A surface Zn atom (bonded to 3 O, and to Cl of the adsorbate; 1.3 Å below the adsorbate-free surface's top heavy atom; one of 2 alike) beside reacted TaCl5 (split into Cl4Ta (on O and Zn) and Cl (on Zn)) on hydroxylated wurtzite ZnO(0001) (5.6 bridging OH/nm²) (at a coverage of 0.92/nm²) was studied in PBEsol ΔSCF on r2SCAN+rVV10 geometries (remark: its lab check passed, but had no case like this; the slab has an unscreened polarization field; the slab's own field lowers the top's lines by roughly 0.2 eV against the substrate's; other products may be lower), where its ΔEB(Zn 2p3/2) relative to the substrate line equals 0.22 eV.